B3PW91 gives Al4PAs3 [Amm2] (in the unit cell of Ga4PAs3) a calculated VBM–CBM gap of 2.58 eV. LDA+SOC predicts that CaInSn [P63/mmc] (at 2 GPa) has a calculated VBM–CBM gap of 0.00 eV. DFT-HSE06 predicts that Hf4SnSe5Te5 [P3m1] has a calculated VBM–CBM gap of 0.00 eV. RS-DDH predicts that LaBaO2Br [I4mm] has a calculated VBM–CBM gap of 5.19 eV.